{"formula": "GeSi5N8", "sg": "I-4", "case": "+2% biaxial strain in the (110) plane", "xc": "HSE06@PBE", "calculated smallest direct gap [eV]": 4.796}
{"formula": "SrAl₂ZrO₆", "sg": "R32, rhombohedral", "case": "under an applied pressure of 12 GPa", "xc": "HSE06", "calculated smallest direct gap [eV]": 5.142}
{"formula": "AlB₃N₄", "sg": "Imm2, orthorhombic", "xc": "PBE0", "calculated smallest direct gap [eV]": 5.004}
{"formula": "ordered In₀.₅Ga₀.₅Se", "sg": "P-6m2, hexagonal", "xc": "GW (G0W0 from PBE)", "calculated smallest direct gap [eV]": 1.133}
{"formula": "ordered In₀.₅Ga₀.₅P", "sg": "P3m1, trigonal", "xc": "PBE0", "calculated smallest direct gap [eV]": 2.161, "measured": "In0.5Ga0.5P (alloy, F-43m): band gap = 1.9 eV (298 K, direct, random alloy (disordered Ga/In))"}
{"formula": "Cs2HF", "sg": "R-3m", "case": "+1.2% uniaxial strain along [0001]", "xc": "HSE06@PBE", "calculated smallest direct gap [eV]": 4.430}
{"formula": "BiGaO₃", "sg": "R-3c, rhombohedral", "case": "at the lattice parameters of InGaO₃", "xc": "HSE06@PBE", "calculated smallest direct gap [eV]": 3.803}
{"formula": "Mg2HgSTe2", "sg": "P3m1", "xc": "r2SCAN0", "calculated smallest direct gap [eV]": 2.373}
{"formula": "2H-Si₀.₅Ge₀.₅", "case": "-2.4% uniaxial deformation along [0001]", "xc": "HSE03", "calculated smallest direct gap [eV]": 0.602}
{"formula": "TlScF4", "sg": "P4/mmm", "case": "+3% uniaxial strain along [001]", "xc": "PBE0", "calculated smallest direct gap [eV]": 6.665}
{"formula": "MoTe₂", "case": "free-standing 2D crystal, biaxial strain ε∥ = +6%", "xc": "HSE06", "calculated smallest direct gap [eV]": 1.114}
{"formula": "MgI₂O₆", "sg": "P2₁, monoclinic", "case": "shear strain of +4.5% between the [010] and [001] directions", "xc": "PBE", "calculated smallest direct gap [eV]": 3.483}